{"compound": "Be2Hg2Zn3Te7", "space_group": "R3m", "method": "PBEsol", "mean atomic volume [Å3/atom]": 28}
{"compound": "RbICl2", "space_group": "R-3m", "method": "HSE03", "calculated VBM–CBM gap [eV]": 3.1}
{"compound": "Rb2RuClBr5", "space_group": "I4mm", "system": "on the lattice of Cs2RuClBr5", "method": "r2SCAN", "net spin moment [μB/atom]": 0.2}
{"compound": "MnIr2Ga", "space_group": "P4/mmm", "method": "r2SCAN", "near-Fermi-level density of states (DOS, window half-width ≈ 0.2 eV) [states/eV per atom]": 0.490, "spin polarization near EF [%]": 81.18, "maximum local spin moment [μ_B]": 3.716}
{"compound": "Cl2INa", "space_group": "No. 194", "method": "PBEsol+D3(BJ)", "directional harmonic mean hole mass ⟨1/mh*⟩⁻¹ [m_e]": 1.015, "stiffness matrix element C11 [GPa]": 21.40, "stiffness matrix element C12 [GPa]": 11.30, "stiffness matrix element C13 [GPa]": 18.40, "stiffness matrix element C33 [GPa]": 71.32}
{"compound": "N3Nb2Ti2", "space_group": "No. 12", "method": "MACE-MPA-0 (machine-learned potential)", "E_form [eV atom⁻¹]": -1.3}
{"compound": "ordered CuIn0.2Al0.8", "space_group": "No. 123", "method": "MACE-MPA-0 (machine-learned potential)", "remark": "doubtful: it relaxed to a cell whose proportions differ from the given one's by over 8%", "stiffness matrix element C11 [GPa]": 89.17, "stiffness matrix element C12 [GPa]": 100.2, "stiffness matrix element C13 [GPa]": 92.37, "stiffness matrix element C33 [GPa]": 112.0, "stiffness matrix element C44 [GPa]": 21.69}
{"compound": "Al3Ru", "space_group": "No. 59", "system": "in the unit cell of AgAl3", "method": "rSCAN", "near-Fermi-level density of states (DOS, window half-width ≈ 0.2 eV) [states/eV per atom]": 0.597}
{"compound": "V2AlC MAX phase", "space_group": "P63/mmc", "method": "HISS", "lowest ω_opt(Γ) (< 0 if imaginary) [cm-1]": 117.7}
{"compound": "Ti4GaSiC2", "space_group": "P-6m2", "method": "HSE06", "remark": "doubtful: it includes the strain energy of another functional's geometry", "E_form [eV atom⁻¹]": -0.9}
{"compound": "Ge3In2S6", "space_group": "No. 160", "method": "r²SCAN+rVV10", "lowest ω_opt(Γ) (< 0 if imaginary) [cm-1]": 28.49}
{"compound": "ordered Fe4CoSn0.5Ge0.5", "space_group": "No. 139", "method": "PBEsol", "stiffness matrix element C13 [GPa]": 174.2, "stiffness matrix element C33 [GPa]": 283.6, "stiffness matrix element C44 [GPa]": 105.4, "maximum local spin moment [μ_B]": 2.666, "polycrystalline Poisson's ratio ν (Hill average)": 0.325, "polycrystalline P-wave velocity [km s⁻¹]": 5.851}
{"compound": "N3ScZr2", "space_group": "No. 71", "method": "rSCAN", "mean atomic volume [Å3/atom]": 12}
{"compound": "BrH4ILiNaO2", "space_group": "No. 6", "method": "PBEsol", "remark": "doubtful: the cell and its end members may not have kept one structure", "mixing energy relative to Li2H4O2BrI and Na2H4O2BrI in the Pmm2 structure [meV/atom]": -0.795}
{"compound": "CdCl3Fr", "space_group": "No. 194", "method": "WC", "calculated minimum direct band gap [eV]": 3.570}
{"compound": "AlSe4Ta", "space_group": "No. 13", "method": "PBEsol", "near-Fermi-level density of states (DOS, window half-width ≈ 0.4 eV) [states/eV per atom]": 0.262, "VRH shear modulus G [GPa]": 37.00, "Young's modulus (Voigt–Reuss–Hill average) [GPa]": 93.77, "polycrystalline Poisson's ratio ν (Hill average)": 0.267, "polycrystalline P-wave velocity [km s⁻¹]": 4.166, "speed of sound (shear waves, polycrystal) [km s⁻¹]": 2.348}